* amorphous form of InGaZnO4, In atom (bonded to 5 O; to 6 O without the defect; 2.34 Å from the defect) at an O vacancy holding one H (charge +1; as H on metal; the missing O was bonded to 3 In and 1 Ga; nearest metals In at 2.1 Å, In at 2.2 Å, Ga at 2.3 Å, In at 2.3 Å and Ga at 3.3 Å): HSE06 on r2SCAN geometries (remark: such values missed their lab check, which had only other elements; a learned potential made the glass) C_Q(¹¹⁵In) -156 MHz